First-principles data

monoclinic Ag₂Hf₂MnF₁₄ (space group C2/m); PBE+U; lattice constant a: 9.230 Å; lattice constant b: 6.784 Å; lattice constant c: 9.237 Å; β of the conventional cell: 90.80 °
wurtzite CdS (space group P63mc), +1% biaxial strain in the (0001) plane; PBE; lattice constant a: 4.242 Å; lattice constant c: 6.768 Å; density: 4.550 g/cm³; mean distance to the nearest neighbour: 2.578 Å; shortest distance from Cd to its first shell of neighbours: 2.578 Å; longest distance from Cd to its first shell of neighbours: 2.578 Å [experiment: unstrained CdS (greenockite, P63mc): density = 4.824 g/cm³ (calculated from cell, X-ray cell); unstrained CdS (wurtzite, P63mc): a = 4.135, c = 6.749 Å (298 K)]